Task: estimate the DFT-LDA result for layered hexagonal (held flat) GaN with Sc on 16.7% of the cation sites, with the dopants confined to every second basal plane (stress-free, Ga40Sc8N48 cell).
Answer: lattice constant a 3.358 Å and lattice constant c 4.543 Å

Task: estimate the r2SCAN+rVV10 result for the 180° polarization domain wall on (11-20) in wurtzite-structure Zn0.500Mg0.500O (the armchair inversion boundary, one random arrangement of 240 sites).
Answer: lattice constant a (of a single domain) 3.247 Å and lattice constant c (of a single domain) 5.133 Å

Task: estimate the HSE result for Pca21-phase HfO2 doped with 12.5% Y and 6.25% Ti (cation-site basis) and containing 3.12% compensating O vacancies (O-site basis) (stress-free, one quasi-random Hf26Y4Ti2O62 cell) (remark: not checked against measurements; the polar phase is strongly distorted).
Answer: lattice constant a 5.214 Å, lattice constant b 5.081 Å and lattice constant c 5.092 Å

Q: What does GGA-PBEsol give for gadolinium-doped ZrO2 in the polar Pca2_1 phase, Gd on 6.25% of cation sites with compensating V_O on 1.56% of O sites ((111) film at -1% biaxial strain, one quasi-random Zr30Gd2O63 cell) (remark: not checked against measurements)?
A: The lattice constant a is 5.235 Å, the lattice constant b is 5.057 Å and the lattice constant c is 5.112 Å.

Task: estimate the r²SCAN result for Li2AgGe (R-3m).
Answer: lattice constant a (hexagonal axes) 4.444 Å and lattice constant c (hexagonal axes) 42.688 Å

Q: What does r2SCAN+rVV10 give for the 8-formula-unit perovskite SrTiO3 cell containing 2 N in place of O and 1 vacant O site (lowest arrangement found, stress-free, space group Pm, pseudocubic axes a ≤ b ≤ c) (remark: not checked against measurements)?
A: The lattice constant a is 3.900 Å, the lattice constant b is 3.910 Å, the lattice constant c is 3.912 Å, the volume per formula unit is 59.67 Å³, the mean bond angle at the anions that join octahedra is 172.8 degrees and the largest deviation of a cell angle from 90° is 0.1 degrees.

Task: estimate the r2SCAN+rVV10 result for (Dy, H) co-doped rutile TiO2 (1 Ti-site Dy and 1 interstitial H in 8 f.u.) (lowest arrangement found, stress-free, space group P1, the ideal rutile cell's axes a ≤ b) (remark: not checked against measurements).
Answer: lattice constant a 4.634 Å, lattice constant b 4.753 Å, lattice constant c 3.027 Å, volume per formula unit 33.29 Å³ and largest deviation of a cell angle from 90° 3.1 degrees

Q: What does r²SCAN give for HfAu3 (Pmmn) (axes a < c < b)?
A: The lattice constant a is 4.823 Å, the lattice constant b is 6.061 Å and the lattice constant c is 4.916 Å.

Task: estimate the r2SCAN+rVV10 result for anatase-phase TiO2 ((100) film at +0.5% biaxial strain, space group Imma, the ideal anatase cell's axes) (remark: not checked against measurements).
Answer: lattice constant a 3.759 Å, lattice constant b 3.794 Å, lattice constant c 9.576 Å and volume per formula unit 34.14 Å³

Q: What does GGA-PBEsol give for polar orthorhombic (Pca21) ZrO2 with Sc on 6.25% of the cation sites and compensating vacancies on 1.56% of the O sites ((111) film at +2% biaxial strain, one quasi-random Zr30Sc2O63 cell) (remark: not checked against measurements)?
A: The lattice constant a is 5.288 Å, the lattice constant b is 5.085 Å and the lattice constant c is 5.117 Å.

Q: What does GGA-PBEsol give for polar orthorhombic (Pca21) Hf0.5Zr0.5O2 with Al on 6.25% of the cation sites and compensating vacancies on 1.56% of the O sites ((001) film at 0% biaxial strain, one quasi-random Hf15Zr15Al2O63 cell) (remark: not checked against measurements)?
A: The lattice constant a is 5.230 Å, the lattice constant b is 5.014 Å and the lattice constant c is 5.045 Å.

Q: What does r2SCAN+rVV10 give for polar orthorhombic (Pca21) ZrO2 with Ta on 12.5% of the cation sites and compensating vacancies on 3.12% of the cation sites (stress-free, one quasi-random Zr27Ta4O64 cell) (remark: not checked against measurements)?
A: The lattice constant a is 5.254 Å, the lattice constant b is 5.032 Å and the lattice constant c is 5.065 Å.